First-principles data

Within DFT-PBEsol, BAlP2 [P-4m2] (+1.5% shear strain between [110] and [001]) (remark: without LO-TO splitting) is found to have a highest phonon wavenumber at q = 0 (without LO–TO splitting) of 667 cm⁻¹.
Ba2TiPbO6 [P4/mmm] was studied in SevenNet-0 (machine-learned potential) (remark: without LO-TO splitting), where its highest phonon wavenumber at q = 0 (without LO–TO splitting) equals 618 cm⁻¹.
Within DFT-PBEsol, zirconium nitride (ZrN) [#194] (+0.5% [0001] uniaxial strain) (remark: without LO-TO splitting) is found to have a highest phonon wavenumber at q = 0 (without LO–TO splitting) of 454 cm⁻¹.
Within DFT-PBEsol, a freestanding sheet of MoWTaS6 (biaxially strained in plane by +1.2%) (remark: without LO-TO splitting) is found to have a highest phonon wavenumber at q = 0 (without LO–TO splitting) of 414 cm⁻¹.
Within rVV10, vanadium(III) oxychloride (VOCl) [#59] ((001) biaxial strain, ε = +0.75%) (remark: without LO-TO splitting) is found to have a highest phonon wavenumber at q = 0 (without LO–TO splitting) of 565 cm⁻¹.
Within MACE-MPA-0 (machine-learned potential), NbTiS4 [Pmn21] (remark: doubtful: it relaxed to a cell whose proportions differ from the given one's by over 8%; without LO-TO splitting) is found to have a highest phonon wavenumber at q = 0 (without LO–TO splitting) of 362 cm⁻¹.
cadmium diarsenide (CdAs2) [#98] was studied in CHGNet 0.3.0 (machine-learned potential) (remark: without LO-TO splitting), where its highest phonon wavenumber at q = 0 (without LO–TO splitting) equals 185 cm⁻¹.
NiFe [Pm-3m] was studied in DFT (LDA) (remark: without LO-TO splitting), where its highest phonon wavenumber at q = 0 (without LO–TO splitting) equals 213 cm⁻¹.